DFT results

formula, symmetry, system, theory, density of states within about 0.4 eV of the Fermi level [states/eV per atom]
MgZr5In6, P-1, "Hf dopant on a Zr site (next to 8 In, 1 Mg and 3 Zr), 1 out of 10", MVS, 0.543
beta-Mn-type Mo3Al2C, -, "Co dopant on a Mo site, 1 out of 12", LDA, 0.645
Sr2Au4Zn3Ga, P-4m2, -, vdW-DF3-opt2, 0.424
Sc3Rh2Al, P4/mmm, "neutral Rh-on-Sc antisite (next to 4 Al, 4 Rh and 6 Sc), 24-atom supercell", vdW-DF-cx, 0.572